First-principles data

Ca at the Σ5 (210)[001] symmetric tilt grain boundary in bcc Mo, one solute atom per 0.89 nm² / r2SCAN meta-GGA (remark: not checked against measurements) / E(solute at its as-cleaved free-surface site) − E(solute on a substitutional site in bulk Mo): -3.54 eV
Ag at the Mo(110)/Si-terminated 3C-SiC(111) coincidence interface, one solute per 0.84 nm² of interface, lattice-matched at 6:5 surface cells with a 19.5° twist, mismatch strain of 2.3% and 0.2% taken up by SiC / r2SCAN meta-GGA (remark: not checked against measurements; an idealized interface, with no sites tried inside the SiC; includes a transfer of charge that parted faces wouldn't have) / E_seg^FS, solute from a bulk substitutional site in Mo to the SiC fracture surface (negative = binding): -1.83 eV
solute Pt at the Mo(110)/bcc-Ta(110) CSL heterointerface, area per solute 0.63 nm², surface cell ratio 9:8, relative rotation 19.5°, residual Ta strain 1.1% / 1.1% / r2SCAN meta-GGA (remark: not checked against measurements; an idealized interface, with no sites tried inside the Ta; an atom of the conductor has entered the other material) / fracture-surface segregation energy of a solute in Mo, from a bulk substitutional site to the Mo fracture surface, negative if bound: -2.04 eV
Zr at the Mo/TiN coincidence phase boundary, (110) plane of Mo against the Ti-terminated (111) plane of TiN, one solute per 0.98 nm² of interface, lattice-matched at 14:13 surface cells with a 0.8° twist, mismatch strain of 0.2% and -2.7% taken up by TiN / r2SCAN meta-GGA (remark: not checked against measurements; an idealized interface, with no sites tried inside the TiN) / E_seg^FS, solute from a bulk substitutional site in Mo to the TiN fracture surface (negative = binding): 0.65 eV